(CH₃)₃CNH₂* dissociating into CH₃C(CH₂)(CH₃)NH₂* and H* on Mo (110) precovered with 1.1 methylbenzene per square nanometre, slab cell with a surface area of 1.75 nm²; RPBE//rev-vdW-DF2 (remark: any barrier to entering the layer is left out); transition-state energy relative to the gas-phase reactant: 0.79 eV
gaseous CrOCl2, name: dichlorooxochromium; binary-encounter-Bethe (BEB) theory on G0W0 levels//ωB97X-D3(BJ) (remark: not checked against measurements); electron-impact TICS at 12 eV: 0.0481 Å²; electron-impact TICS at 15 eV: 1.23 Å²; electron-impact TICS at 20 eV: 3.84 Å²; electron-impact TICS at 30 eV: 7.33 Å²; electron-impact TICS at 50 eV: 10.3 Å²; electron-impact TICS at 70 eV: 11.1 Å²
first intermediate in the cleavage of the Si–O bond of the SiO₂ cluster model Si(OH)₃-OSi(OSiH₃)₃ by HF₂⁻ in water, 3 further explicit waters, etchant at 1 mol/L, associative path; at this point: adduct; ωB97M-V/SMD//B3LYP-D4; WBI(Si–O_leaving): 0.51; IAO atomic charge at the Si centre: 1.90 e; IAO atomic charge on the departing O atom: -1.01 e; Si-F WBO (newly formed bond): 0.48
bare p(2×2) reconstruction of Si(100), dimers buckled, reaction MoO2Cl* → MoO2* + Cl* (further dissociation; following MoO2Cl2 → MoO2Cl* + Cl*; the grafted Mo is bonded to one Si of the surface), in-plane supercell area 1.18 nm²; r²SCAN+rVV10 (remark: its electronic state is in doubt; other bonds change too; the saddle covers only part of the step); zero point energy correction to the activation barrier from the path's start: -0.02 eV